[r²SCAN+rVV10] SrMg2I6 (C2/m): volume per atom = 38.2 Å³ per atom
[r²SCAN with HSE06 band edges] gallium tin sulfide (Ga4SnS7) (Pc), S-on-Sn antisite (S_{Sn}): unpaired electron number in the q = +2 state = 0.00, unpaired electron number in the q = +1 state = 1, unpaired electron number in the q = 0 state = 0.00, unpaired electron number in the q = -2 state = 0.00
[r²SCAN+rVV10 with HSE06 band edges] cesium rubidium indium phosphide (Cs2RbInP2) (Ibam), P-site vacancy (V_{P}): double donor level (2+/+) above Ev = 0.20 eV, double donor level (2+/+) below Ec = 1.35 eV, donor level (+/0) above Ev = 1.27 eV, donor level (+/0) below Ec = 0.28 eV
[DD-RSH-CAM] C15H10CdO6 (P2/c), C-site vacancy (V_{C}), site 4g at 0.24 0.37 0.13: donor level (+/0) above Ev = 0.62 eV, donor level (+/0) below Ec = 3.99 eV
[r2SCAN] LaSi3N5 (P212121), (010) surface, ending in N over Si, from the bulk band edges: E_vac − E_CBM = 1.69 eV
[HSE06] scandium selenide (Sc2Se3) (C2/m), Co at the Sc position (Co_{Sc}), site 4g at 0 0.33 0: acceptor level (0/-) above Ev = 0.05 eV, acceptor level (0/-) below Ec = 1.35 eV
[r²SCAN with HSE06 band edges] Hf3O3N2 (Cm), O-site vacancy (V_{O}), site 2a at 0.91 0 0.82: zero-phonon line for electron capture in charge state +2 = 2.48 eV, reorganization energy for electron capture by the q = +2 defect = 0.99 eV, mean energy of the phonons coupled to electron capture by a center of charge +2 = 46 meV, Huang–Rhys factor (lower bound) for electron capture in the +2 charge state = 21.5, classical barrier for electron capture by multiphonon emission at a center of charge +2 = 0.56 eV, emission maximum assuming radiative electron capture by a center of charge +2 = 1.49 eV
[r2SCAN] MnFeGe (P-3m1), (10-11) surface, ending in half a plane of Mn over Fe: surface energy = 1.44 J/m2